First-principles data

## Co₃Ni₂Cu (space group C2/m, no. 12)
r²SCAN results
average DOS within approximately ±0.2 eV of the Fermi level: 0.820 states/eV per atom
near-EF spin polarization: -65.61 %
largest atomic spin magnetic moment: 1.893 μ_B

## CaNi2AlGa (space group I-4m2)
LAK results
average DOS within approximately ±0.2 eV of the Fermi level: 0.557 states/eV per atom

## D022 VPt₃ (space group I4/mmm, no. 139)
HSE06 results
average DOS within approximately ±0.2 eV of the Fermi level: 0.557 states/eV per atom
near-EF spin polarization: 56.29 %
largest atomic spin magnetic moment: 1.812 μ_B
lab value: VPt3 (phase not stated): ordered moment = 1 μB (for V, 1.7 K, atomically ordered)

## CoMoAs2 (space group P63/mmc)
r²SCAN-L results
average DOS within approximately ±0.2 eV of the Fermi level: 0.532 states/eV per atom